{"formula": "In3Ir2Sc3", "sg": "P-62m", "case": "(11-21) surface", "xc": "r2SCAN+rVV10", "E_surf [J/m^2]": 1.48}
{"formula": "AlCu8Ga7O16", "sg": "C2/m", "case": "(120) surface", "xc": "r²SCAN", "E_surf [J/m^2]": 0.88}
{"formula": "GeMgNiO4", "sg": "Pnma", "case": "(201) surface", "xc": "r2SCAN+U", "E_surf [J/m^2]": 1.32}
{"formula": "BMgNaO3", "sg": "C2/c", "case": "(11-2) surface", "xc": "r²SCAN", "E_surf [J/m^2]": 1.09}
{"formula": "AlC3Nb4", "sg": "P63/mmc", "case": "(10-10) surface", "xc": "PBEsol", "E_surf [J/m^2]": 2.32}
{"formula": "NaAl12", "sg": "I4/mmm", "case": "(211) surface", "xc": "r²SCAN", "E_surf [J/m^2]": 0.84}
{"formula": "ordered NiSn0.25Ge0.75", "sg": "P21/m", "case": "(10-3) surface, spin-restricted", "xc": "r²SCAN", "E_surf [J/m^2]": 1.37}
{"formula": "GaLa3Te2", "sg": "Fddd", "case": "(102) surface", "xc": "r²SCAN", "E_surf [J/m^2]": 0.67}
{"formula": "Zr4SiAs", "sg": "P4/mcc", "case": "(111) surface", "xc": "r²SCAN", "E_surf [J/m^2]": 1.98}
{"formula": "Ca3F40NiTi8", "sg": "P1", "case": "(001) surface", "xc": "PBEsol", "remark": "may be polar", "E_surf [J/m^2]": 0.22}
{"formula": "AgCsTe3Zr", "sg": "Cmcm", "case": "(130) surface", "xc": "r2SCAN+rVV10", "E_surf [J/m^2]": 0.38}
{"formula": "Cu2GeS2Te2Zn", "sg": "C2", "case": "(001) surface", "xc": "r2SCAN+rVV10", "E_surf [J/m^2]": 0.54}
{"formula": "CsCuO", "sg": "I4/mmm", "case": "(101) surface", "xc": "r2SCAN+rVV10", "E_surf [J/m^2]": 0.40}
{"formula": "Al9Co2Na", "sg": "P6/mmm", "case": "(20-21) surface, spin-restricted", "xc": "r²SCAN", "E_surf [J/m^2]": 1.33}
{"formula": "ZrSn15S32", "sg": "R-3m", "case": "(11-20) surface", "xc": "r²SCAN", "E_surf [J/m^2]": 0.42}
{"formula": "La2MgNi9", "sg": "R3m", "case": "(0001) surface", "xc": "r²SCAN", "E_surf [J/m^2]": 1.48}
{"formula": "Al4CaO8Sr", "sg": "P21", "case": "(100) surface", "xc": "r²SCAN", "E_surf [J/m^2]": 1.28}
{"formula": "Hg2O7Ru2", "sg": "Fd-3m", "case": "(211) surface", "xc": "r2SCAN+rVV10", "E_surf [J/m^2]": 1.37}
{"formula": "W7Mo", "sg": "R-3m", "case": "(10-10) surface", "xc": "r²SCAN", "E_surf [J/m^2]": 3.65}
{"formula": "CuEr2KSe4", "sg": "Cmcm", "case": "(001) surface", "xc": "r²SCAN", "E_surf [J/m^2]": 0.47}
{"formula": "NiTaV", "sg": "Amm2", "case": "(100) surface, spin-restricted", "xc": "r²SCAN", "E_surf [J/m^2]": 2.73}
{"formula": "As2Pd2Pr", "sg": "I4/mmm", "case": "(105) surface", "xc": "r²SCAN", "E_surf [J/m^2]": 0.83}
{"formula": "sodium ditungstate", "sg": "Cmc21", "case": "(010) surface", "xc": "r²SCAN", "E_surf [J/m^2]": 0.24}
{"formula": "Co2Fe", "sg": "P4/mmm", "case": "(110) surface", "xc": "r²SCAN", "E_surf [J/m^2]": 2.55}
{"formula": "Co4NiZr5", "sg": "P4/mmm", "case": "(103) surface", "xc": "r²SCAN", "E_surf [J/m^2]": 2.15}
{"formula": "Ag2GeHgS2Te2", "sg": "C2", "case": "(100) surface", "xc": "r2SCAN+rVV10", "E_surf [J/m^2]": 0.35}
{"formula": "Ge2ZnZr", "sg": "P4/nmm", "case": "(111) surface", "xc": "r²SCAN", "E_surf [J/m^2]": 1.20}
{"formula": "HfN3Y2", "sg": "P-3m1", "case": "(10-13) surface", "xc": "r²SCAN", "E_surf [J/m^2]": 1.62}
{"formula": "tetracalcium trialuminate", "sg": "I-43m", "case": "(110) surface", "xc": "r2SCAN+rVV10", "E_surf [J/m^2]": 1.45}
{"formula": "V32N3", "sg": "P2/m", "case": "(10-3) surface", "xc": "r²SCAN", "E_surf [J/m^2]": 2.75}
{"formula": "NiAs-type PtSb", "case": "(10-10) surface", "xc": "r²SCAN", "E_surf [J/m^2]": 0.61}
{"formula": "PbSe4Tl2Zr", "sg": "C2/c", "case": "(100) surface", "xc": "r²SCAN", "remark": "may be polar", "E_surf [J/m^2]": 0.58}